DFT results

According to optB88-vdW//rev-vdW-DF2, CH3CH2I* → CH3CHI* + H* on Ru(0001) at a DMPD precoverage of 1.3 nm⁻² (1.59 nm² cell, dmpd: 2,4-dimethylpentadienyl) (remark: not checked against measurements) has an energy of reaction with all species adsorbed separately of 0.03 eV.

According to r2SCAN+rVV10//rev-vdW-DF2, the reaction HfCp2(NH)* + H* → HfCp(NH)* + CpH* on Hf/N-terminated HfN(100) (remark: this method puts whole depositions too far uphill; an adsorbate's ring lies on the surface, and has nearly left its metal) has an energy of reaction with all species adsorbed separately of 0.37 eV.

According to rev-vdW-DF2, the reaction ZrCp2Cl2* + Al(N(CH3)2)2* → ZrCp2Cl* + Al(N(CH3)2)2Cl* on Al-terminated D023-ZrAl3(110) (remark: this method puts whole depositions too far uphill) has an energy of reaction with all species adsorbed separately of -0.62 eV.

At the RPBE//rev-vdW-DF2 level, cleavage of hydrogen from surface-bound PH2, with PH and H both staying adsorbed, on Mo5Si3(110) terminated by silicon (remark: not checked against measurements) shows an energy of reaction with all species adsorbed separately of 0.17 eV.

At the rev-vdW-DF2 level, CH3NC(CH3)NCH2 loss from surface-bound Co(CH3NC(CH3)NCH2), with both fragments remaining adsorbed, on Co/Si-terminated CoSi2(110) (remark: this method puts whole depositions too far uphill) shows an energy of reaction with all species adsorbed separately of -0.69 eV.

At the rev-vdW-DF2//r2SCAN+rVV10 level, the reaction N-WF3(NH2)2* + NH3 → N-WF2(NH2)3* + HF (co-reactant's ligand exchange; following N-H* + WF6 → N-WF5* + HF and then N-WF5* + NH3 → N-WF4(NH2)* + HF and then N-WF4(NH2)* + NH3 → N-WF3(NH2)2* + HF; the grafted W is bonded to one N of the surface; one surface proton has also moved) on NH2/NH-terminated β-Si3N4(0001) (6.0 and 6.0 nm⁻², respectively) (in-plane supercell area of 1.50 nm²) (remark: not checked against measurements) shows an overall reaction energy ΔE (isolated reactants → isolated products) of 1.14 eV, an overall reaction energy at the most favourable site found (isolated reactants → isolated products) of 0.97 eV, an energy change on going from infinitely separated reactants to surface-bound products, before any desorb of -0.22 eV and an E_des of the gas-phase product of 1.36 eV.

At the RPBE//rev-vdW-DF2 level, dissociation of adsorbed C2H2 into 2 CH* on Al/Co-terminated CoAl(110) precovered with 4.4 CO nm⁻² (in-plane cell area 0.91 nm²) (remark: not checked against measurements) shows an energy of reaction with all species adsorbed separately of 0.78 eV.

According to RPBE//rev-vdW-DF2, the splitting of surface-bound CH2CHCCH into surface-bound CH2CHCC and one hydrogen adatom on the silicon/titanium-terminated (131) face of C54 TiSi2 (a-axis shortest, c-axis longest) (remark: not checked against measurements) has an energy of reaction with all species adsorbed separately of 0.31 eV.

At the RPBE//rev-vdW-DF2 level, the reaction AlHI2* → AlHI* + I* on Al/Cu-terminated η2-CuAl(001) (axes b < c < a) (remark: this method puts whole depositions too far uphill) shows an energy of reaction with all species adsorbed separately of -0.02 eV.

At the r2SCAN+rVV10//rev-vdW-DF2 level, N2O* → NO* + N* on Pt(111) (remark: not checked against measurements) shows an energy of reaction with all species adsorbed separately of -1.32 eV.

According to optB88-vdW//rev-vdW-DF2, the reaction H2* → 2 H* on Ni-terminated δ-Ni2Si(100) (axes b < a < c) precovered with 5.7 SiCl per nm² (1.05 nm² cell) (remark: not checked against measurements) has an energy of reaction with all species adsorbed separately of -0.07 eV.

At the optB88-vdW//rev-vdW-DF2 level, the reaction AlH(CH3)2Cl* + Cu* → AlH(CH3)Cl* + Cu(CH3)* on Al/Cu-terminated θ-CuAl2(101) (remark: this method puts whole depositions too far uphill; a bond is so stretched that an adsorbate may be little more than its pieces) shows an energy of reaction with all species adsorbed separately of 0.24 eV.